DFT results

HSE06 run on half-Heusler LiZnSb finished: theoretical band gap = 1.4 eV
PBEsol run on tetragonal NbTa7 (space group P4/mmm) (remark: without LO-TO splitting) finished: highest zone-center phonon = 196 cm-1
r2SCAN+rVV10 run on tetragonal MnNb2Rh3 (space group P4/mmm) (remark: not the ground state) finished: density of states within about 0.2 eV of the Fermi level = 0.777 states/eV per atom, spin polarisation near the Fermi level = 11.69 %, largest spin moment on one atom = 3.990 μB
r2SCAN run on orthorhombic Zn5STe4 (space group Imm2) finished: lowest optical phonon at the zone centre (negative if imaginary) = 45.33 cm⁻¹, mean electronic relative permittivity = 7.486, long-wavelength refractive index (mean over directions) = 2.736